compound	case	method	remark	result
O-deficient site (V_O) with added S close to the a-HfO$_{2}$/a-In$_{2}$O$_{3}$ interface	within non-crystalline HfO$_{2}$, 2.0 Å from interface no. 1	r2SCAN meta-GGA	one site in one model; a lower state of another sort isn't counted; a lower structure may be missing; includes a wider rearrangement of the stack; not checked against measurements	E$_{b}$(S) at E$_{F}$ = E$_{V}$ of a-In$_{2}$O$_{3}$ (vs. free S atom, E$_{b}$ > 0 means bound) 7.26 eV; binding energy E$_{b}$ referenced to an isolated S atom, positive for a bound state, for the Fermi level at the middle of the amorphous In$_{2}$O$_{3}$ band gap 5.01 eV
an O vacancy with added S near the interface of amorphous Al2O3 on amorphous InGaZn4O7	0.2 Å into the amorphous Al2O3 from interface 1	HSE06 hybrid DFT	one site in one model; a nearby site is lower; a lower state of another sort isn't counted; a lower structure may be missing; the passivant doesn't stay bonded at the defect; includes a wider rearrangement of the stack; not checked against measurements	E$_{b}$(S) at E$_{F}$ = E$_{V}$ of a-InGaZn$_{4}$O$_{7}$ (vs. free S atom, E$_{b}$ > 0 means bound) 8.01 eV; binding energy E$_{b}$ referenced to an isolated S atom, positive for a bound state, for the Fermi level at the middle of the amorphous InGaZn$_{4}$O$_{7}$ band gap 3.06 eV
a C dangling bond (backed by three Si) with added S near the interface of SiO2 on the polar faces of 4H-SiC	1.0 Å into the 4H-SiC from interface 2, the C face, (000-1), of 4H-SiC against SiO2	r2SCAN meta-GGA	one site in one model; the site was built around H, so may be tight; a lower structure may be missing; not checked against measurements	E$_{bind}$ of S (isolated-atom reference, positive = stable against loss of the atom), same charge 0 with and without the atom 1.87 eV; E$_{bind}$ of S (isolated-atom reference, positive = stable against loss of the atom), same charge -1 with and without the atom 2.01 eV; S binding energy E$_{B}$ w.r.t. the free atom in the p-type limit (E$_{F}$ at the VBM of 4H-SiC, positive means bound) 2.15 eV; energy gain on capture of a neutral S atom from vacuum (Fermi level at the centre of the 4H-SiC gap, positive if exothermic) 1.94 eV; binding energy with respect to free atomic sulfur for a Fermi level at the 4H-SiC conduction-band edge (positive means favourable) 2.01 eV
V_O–S complex near the a-Al$_{2}$O$_{3}$/β-Ga$_{2}$O$_{3}$($\bar{2}$01) interface	within non-crystalline Al$_{2}$O$_{3}$, 1.1 Å from interface no. 1	HISS	one site in one model; a lower structure may be missing; the passivant doesn't stay bonded at the defect; includes a wider rearrangement of the stack; its depth differs with its charge; not checked against measurements	binding energy (positive if bound) relative to a free S atom (Fermi level at the VBM of β-Ga2O3) 12.49 eV; binding energy (positive if bound) relative to a free S atom (Fermi level at mid-gap of β-Ga2O3) 2.23 eV